Calculated properties

A Zn atom (bonded to 4 O at 1.93 to 2.01 Å) in amorphous In-Ga-Zn oxide (In:Ga:Zn = 2:1:3) (defect-free, quenched sample 6) was studied in r²SCAN with semicore states (remark: such values missed their lab check; a learned potential made the glass), where its C_Q (e²qQ/h) of ⁶⁷Zn equals 17.0 MHz. A Zn atom (bonded to 5 O at 1.89 to 2.34 Å) in amorphous In-Ga-Zn-O (In:Ga:Zn = 1:4:1) (defect-free, quenched sample 5) was studied in LAK on r²SCAN geometries (remark: such values missed their lab check; a learned potential made the glass), where its C_Q (e²qQ/h) of ⁶⁷Zn equals -27.2 MHz. Within LAK on r²SCAN geometries, a Zn atom (bonded to 4 O; 3.42 Å from the defect) at an O vacancy (charge +2; the missing O was bonded to 4 Zn; nearest metals Zn at 1.9 Å, Zn at 2.0 Å, Zn at 2.1 Å, Zn at 2.9 Å and Zn at 3.3 Å) in a-InZnO (In:Zn = 1:5) (remark: such values missed their lab check; a learned potential made the glass) is found to have a C_Q (e²qQ/h) of ⁶⁷Zn of 12.5 MHz. Within LAK on r²SCAN geometries, a Zn atom (bonded to 4 O at 1.92 to 2.10 Å) in amorphous In-Ga-Zn-O (In:Ga:Zn = 1:1:2) (defect-free, quenched sample 7) (remark: such values missed their lab check; a learned potential made the glass) is found to have a C_Q (e²qQ/h) of ⁶⁷Zn of 19.7 MHz. Within LAK on r²SCAN geometries, a Zn atom (neighbours O at 1.93, 1.98, 2.02 and 2.04 Å; nearest metal Zn at 2.91 Å; 2.23 Å from the defect) at interstitial H (charge +1; as a hydroxyl; nearest metals Zn at 2.2 Å, Zn at 2.5 Å, In at 2.7 Å, In at 2.8 Å and Zn at 2.8 Å) in a-InZnO (In:Zn = 1:3) (remark: such values missed their lab check; a learned potential made the glass) is found to have a C_Q (e²qQ/h) of ⁶⁷Zn of 16.7 MHz and an asymmetry parameter of the nuclear quadrupole interaction of 0.41. Within HSE06 on r²SCAN geometries, a Zn atom (bonded to 3 O; to 4 O without the defect; 2.27 Å from the defect) at an O vacancy (charge 0; the missing O was bonded to 1 In and 3 Zn; nearest metals Zn at 1.9 Å, In at 2.2 Å, Zn at 2.3 Å, Zn at 2.3 Å and In at 3.3 Å) in a-InZnO (In:Zn = 2:1) (remark: such values missed their lab check; a learned potential made the glass; includes a lasting rearrangement of the glass) is found to have a C_Q (e²qQ/h) of ⁶⁷Zn of -7.7 MHz. A Zn atom (bonded to 4 O; 3.82 Å from the defect) at an O vacancy with one H 2.2 Å away (charge -1; as H on metal; the missing O was bonded to 1 Ga and 3 Zn; the metals nearest to the vacant site are Zn at 1.5 Å, Zn at 1.9 Å, Zn at 2.1 Å, Ga at 2.3 Å and Ga at 3.4 Å) in amorphous Ga-Zn oxide (Ga:Zn = 1:1) was studied in r²SCAN (remark: such values missed their lab check; a learned potential made the glass; the structure isn't a minimum in HSE06; metals trap two of the electrons), where its C_Q (e²qQ/h) of ⁶⁷Zn equals 30.8 MHz and its asymmetry parameter of the nuclear quadrupole interaction equals 0.38. A Zn atom (bonded to 4 O; 3.70 Å from the defect) at interstitial H (charge -1; as H on metal; nearest metals Zn at 1.6 Å, Zn at 1.7 Å, Zn at 2.8 Å, Zn at 2.8 Å and Ga at 2.9 Å) in amorphous In-Ga-Zn-O (In:Ga:Zn = 1:3:6) was studied in r²SCAN (remark: such values missed their lab check; a learned potential made the glass; usually not the lowest form at this charge; includes a lasting rearrangement of the glass), where its C_Q (e²qQ/h) of ⁶⁷Zn equals -14.1 MHz and its asymmetry parameter of the nuclear quadrupole interaction equals 0.65. A Zn atom (bonded to 4 O at 1.93 to 2.02 Å) in a-GaZnO (Ga:Zn = 1:2) (defect-free, quenched sample 7) was studied in LAK on r²SCAN geometries (remark: such values missed their lab check; a learned potential made the glass), where its C_Q (e²qQ/h) of ⁶⁷Zn equals -14.4 MHz. A Zn atom (bonded to 5 O at 1.90 to 2.37 Å) in amorphous In-Ga-Zn-O (In:Ga:Zn = 2:3:1) (defect-free, quenched sample 3) was studied in LAK on r²SCAN geometries (remark: such values missed their lab check; a learned potential made the glass), where its C_Q (e²qQ/h) of ⁶⁷Zn equals -23.7 MHz. A Zn atom (bonded to 5 O; to 4 O without the defect; 3.00 Å from the defect) at an O vacancy with one H 3.4 Å away (charge -1; as H on metal; the missing O was bonded to 3 In and 1 Zn; the metals nearest to the vacant site are Ga at 1.6 Å, In at 1.7 Å, In at 2.4 Å, Zn at 3.0 Å and In at 3.6 Å) in amorphous In-Ga-Zn-O (In:Ga:Zn = 2:1:1) was studied in HSE06 on r²SCAN geometries (remark: such values missed their lab check; a learned potential made the glass; metals trap two of the electrons, and in HSE06 such forms are almost never as stable as charge +1), where its C_Q (e²qQ/h) of ⁶⁷Zn equals -10.2 MHz. Within LAK on r²SCAN geometries, a Zn atom (bonded to 4 O at 1.94 to 2.24 Å) in amorphous In-Ga-Zn-O (In:Ga:Zn = 3:2:1) (defect-free, quenched sample 4) (remark: such values missed their lab check; a learned potential made the glass) is found to have a C_Q (e²qQ/h) of ⁶⁷Zn of 18.2 MHz. Within r²SCAN, a Zn atom (bonded to 4 O; 3.40 Å from the defect) at interstitial H (charge -1; as H on metal; nearest metals Zn at 1.6 Å, Zn at 1.6 Å, Zn at 2.8 Å, Zn at 2.9 Å and Zn at 3.2 Å) in a-GaZnO (Ga:Zn = 1:5) (remark: such values missed their lab check; a learned potential made the glass; usually not the lowest form at this charge; includes a lasting rearrangement of the glass) is found to have a C_Q (e²qQ/h) of ⁶⁷Zn of -20.4 MHz and an asymmetry parameter of the nuclear quadrupole interaction of 0.56. Within LAK on r²SCAN geometries, a Zn atom (bonded to 4 O; 2.80 Å from the defect) at an O vacancy holding two H (charge 0; as two H on metals; the missing O was bonded to 1 In and 2 Zn; nearest metals Zn at 1.9 Å, In at 2.1 Å, Zn at 2.1 Å, Zn at 2.8 Å and Zn at 3.0 Å) in amorphous In-Ga-Zn-O (In:Ga:Zn = 5:1:6) (remark: such values missed their lab check; a learned potential made the glass; includes a lasting rearrangement of the glass) is found to have a C_Q (e²qQ/h) of ⁶⁷Zn of 27.0 MHz. Within LAK on r²SCAN geometries, a Zn atom (bonded to 4 O; 3.87 Å from the defect) at an O vacancy holding two H (charge 0; as one H on metal and a hydroxyl; the missing O was bonded to 3 In; nearest metals In at 2.0 Å, In at 2.2 Å, In at 2.3 Å, Zn at 3.0 Å and In at 3.2 Å) in amorphous InGaZnO4 (remark: such values missed their lab check; a learned potential made the glass; includes a lasting rearrangement of the glass) is found to have a C_Q (e²qQ/h) of ⁶⁷Zn of 31.1 MHz. Within r²SCAN with semicore states, a Zn atom (bonded to 4 O at 1.93 to 2.09 Å) in a-GaZnO (Ga:Zn = 2:1) (defect-free, quenched sample 5) (remark: such values missed their lab check; a learned potential made the glass) is found to have a C_Q (e²qQ/h) of ⁶⁷Zn of 25.2 MHz.